We ran transition-state theory on r2SCAN+rVV10 on the reaction Si2H6(g) → Si2H5* + H* (dissociative adsorption) at the two atoms of one dimer (bare Ge and bare Ge) on otherwise Cl-passivated Ge(001)-2×1 surface (2.56 nm² cell) (remark: this method missed its lab check on barriers) and found that its log10 of the rate of crossing the barrier in s⁻¹ (from the gas at 1 Torr, per free site, 300 °C) is 2.7, its log10 of the rate of crossing the barrier in s⁻¹ (from the gas at 1 Torr, per free site, 400 °C) is 2.5, its log10 of the rate of crossing the barrier in s⁻¹ (from the gas at 1 Torr, per free site, 500 °C) is 2.4, its log10 of the rate constant of crossing the barrier in s⁻¹ (from the adsorbed state, 300 °C) is 6.3, its log10 of the rate constant of crossing the barrier in s⁻¹ (from the adsorbed state, 400 °C) is 7.3 and its log10 of the rate constant of crossing the barrier in s⁻¹ (from the adsorbed state, 500 °C) is 8.0. We ran transition-state theory on RPBE//r2SCAN+rVV10 on the etch step H2O2(g) → H2O (near the surface, with no covalent bond to it) + O (on the site's own Ge and its neighbour Si), with the surface's Ge-Si (the named bond) parted (the first reaction of H2O2 near the Ge-Si dimer bond of (*Si)2(*SiH)GeH) on Si0.5Ge0.5(100)-(2×1), with one H on each dimer atom (at a site where one Si atom starts bonded to H at 1.49, Ge at 2.38, Ge at 2.39, Ge at 2.44 Å, 1.22 nm² cell) (remark: r2SCAN+rVV10 missed its lab check on barriers; another bond may react more easily; one random arrangement of the alloy) and found that its log10 of the rate of crossing the barrier in s⁻¹ (from the gas at 1 Torr, per free site, 25 °C) is -10.5, its log10 of the rate of crossing the barrier in s⁻¹ (from the gas at 1 Torr, per free site, 250 °C) is -5.0 and its log10 of the rate of crossing the barrier in s⁻¹ (from the gas at 1 Torr, per free site, 600 °C) is -1.8. When the reaction SiCl2(g) + CH3* → CH2(SiHCl2)* (insertion in a surface bond) at a surface C atom at a step's edge on otherwise H-terminated 4H-SiC(0001) with bilayer steps (a neighbouring C bears H, 2.62 nm² cell) is calculated with transition-state theory on RPBE//r2SCAN+rVV10 (remark: not checked against measurements), the log10 of the rate of crossing the barrier in s⁻¹ (from the gas at 1 Torr, per free site, 1100 °C) is -6.2, the log10 of the rate of crossing the barrier in s⁻¹ (from the gas at 1 Torr, per free site, 1350 °C) is -4.8 and the log10 of the rate of crossing the barrier in s⁻¹ (from the gas at 1 Torr, per free site, 1600 °C) is -3.8. When the reaction Si3H8(g) → SiH(SiH3)2* + H* (dissociative adsorption) at the two atoms of one dimer (bare Si and bare Si) on 2×1-reconstructed clean Si(001) (2.36 nm² cell) is calculated with transition-state theory on r2SCAN+rVV10 (remark: this method missed its lab check on barriers), the log10 of the rate of crossing the barrier in s⁻¹ (from the gas at 1 Torr, per free site, 400 °C) is 3.9, the log10 of the rate of crossing the barrier in s⁻¹ (from the gas at 1 Torr, per free site, 600 °C) is 3.2, the log10 of the rate of crossing the barrier in s⁻¹ (from the gas at 1 Torr, per free site, 800 °C) is 2.8, the log10 of the rate of crossing the barrier in s⁻¹ (from the gas at 1 Torr, per free site, 1000 °C) is 2.6, the log10 of the rate constant of crossing the barrier in s⁻¹ (from the adsorbed state, 400 °C) is 10.5 and the log10 of the rate constant of crossing the barrier in s⁻¹ (from the adsorbed state, 600 °C) is 10.9. We ran transition-state theory on ωB97M-V//r2SCAN+rVV10 on the reaction O-InMe2* + O3 → O-InMe(CH2-OOOH)* (oxidant's insertion; following O-H* + InMe3 → O-InMe2* + CH4; the grafted In is bonded to one O and one OH of the surface) on α-cristobalite SiO2(101) with 4.9 single silanols per nm² (1.63 nm² cell) (remark: not checked against measurements; one determinant describes ozone poorly) and found that its log10 of the rate of crossing the barrier in s⁻¹ (from the gas at 1 Torr, per free site, 100 °C) is -6.3, its log10 of the rate of crossing the barrier in s⁻¹ (from the gas at 1 Torr, per free site, 200 °C) is -4.5, its log10 of the rate of crossing the barrier in s⁻¹ (from the gas at 1 Torr, per free site, 300 °C) is -3.3 and its log10 of the rate of crossing the barrier in s⁻¹ (from the gas at 1 Torr, per free site, 400 °C) is -2.4. When the etch step *W + *OH + HF(g) → *W-F + H2O(g) (HF turning OH into H2O; once the site has reacted with 1 HF) on W(110), with half a layer of O in threefold hollows (2×1) (1.13 nm² cell) is calculated with transition-state theory on RPBE//r2SCAN+rVV10 (remark: not checked against measurements; the products lie above the transition state), the log10 of the rate of crossing the barrier in s⁻¹ (from the gas at 1 Torr, per free site, 25 °C) is -2.2, the log10 of the rate of crossing the barrier in s⁻¹ (from the gas at 1 Torr, per free site, 250 °C) is 0.0, the log10 of the rate of crossing the barrier in s⁻¹ (from the gas at 1 Torr, per free site, 600 °C) is 1.3, the log10 of the rate constant of crossing the barrier in s⁻¹ (from the adsorbed state, 25 °C) is 4.2 and the log10 of the rate constant of crossing the barrier in s⁻¹ (from the adsorbed state, 250 °C) is 8.1. We ran transition-state theory on HSE06-D3(BJ)//r2SCAN+rVV10 on the reaction O-HfCl3* + H2O → O-HfCl2(OH)* + HCl (co-reactant's ligand exchange; following O-H* + HfCl4 → O-HfCl3* + HCl; the grafted Hf is bonded to two O and one OH of the surface) on amorphous Ta2O5 with 4.7 OH per nm² (1.27 nm² cell) (remark: r2SCAN+rVV10 missed its lab check on barriers; a lower path may exist; one patch of a glass that a learned potential made; other bonds change too; the barrier may be largely the molecule's release from another site; the products lie above the transition state) and found that its log10 of the rate of crossing the barrier in s⁻¹ (from the gas at 1 Torr, per free site, 200 °C) is 2.3, its log10 of the rate of crossing the barrier in s⁻¹ (from the gas at 1 Torr, per free site, 300 °C) is 2.3, its log10 of the rate of crossing the barrier in s⁻¹ (from the gas at 1 Torr, per free site, 400 °C) is 2.3, its log10 of the rate constant of crossing the barrier in s⁻¹ (from the adsorbed state, 100 °C) is 2.0, its log10 of the rate constant of crossing the barrier in s⁻¹ (from the adsorbed state, 200 °C) is 4.3 and its log10 of the rate constant of crossing the barrier in s⁻¹ (from the adsorbed state, 300 °C) is 5.7. We ran transition-state theory on HSE06-D3(BJ)//r2SCAN+rVV10 on the ligand transfer F* + BCl3 → Cl* + BFCl2, which hands Cl to a top Hf atom (originally bonded to 5 F and 3 O) on fluorinated m-HfO2(-111) with 18.3 F/nm² (1.31 nm² cell) (remark: r2SCAN+rVV10 missed its lab check on barriers; a lower path may exist; a surface atom is also pulled from its site; the starting site has a lower form; the surface is metastable, as it has a lower form) and found that its log10 of the rate of crossing the barrier in s⁻¹ (from the gas at 1 Torr, per free site, 150 °C) is -3.6, its log10 of the rate of crossing the barrier in s⁻¹ (from the gas at 1 Torr, per free site, 250 °C) is -2.7, its log10 of the rate of crossing the barrier in s⁻¹ (from the gas at 1 Torr, per free site, 350 °C) is -2.0, its log10 of the rate constant of crossing the barrier in s⁻¹ (from the adsorbed state, 150 °C) is 1.8, its log10 of the rate constant of crossing the barrier in s⁻¹ (from the adsorbed state, 250 °C) is 3.7 and its log10 of the rate constant of crossing the barrier in s⁻¹ (from the adsorbed state, 350 °C) is 5.0.